Simulation summary

NaAgCdSnO<sub>4</sub> (No. 82) was studied in DFT (PBEsol), where its incompressibility equals 77 GPa.
ScGa<sub>2</sub>AlN<sub>4</sub> (No. 156) ((0001) biaxial strain, ε = -4.5%) was studied in DFT (r2SCAN), where its relative change in the (0001) interplanar spacing equals 2.841 %.
matlockite-type PbFBr was studied in DFT (PBEsol) (remark: without LO-TO splitting), where its highest optical phonon frequency at Γ equals 262 cm-1.
CaCu<sub>2</sub>Se<sub>2</sub> (No. 164) was studied in HSEsol, where its electron band mass equals 0.15 m₀.